Simulation summary

At the r2SCAN+rVV10 level, the reaction 1/2 F2(g) → F(surface) on Si(100)-p(2×2) + 16.9 F/nm², adsorbed on the bare buckled-dimer surface (1.18 nm² slab cell) (remark: this method missed its lab check on metals; a rebuilt layer, which a real surface needn't reach) shows a mean ΔE_rxn from zero up to this coverage of -4.52 eV and an average reaction energy from 13.5 per nm² to this coverage of -4.42 eV.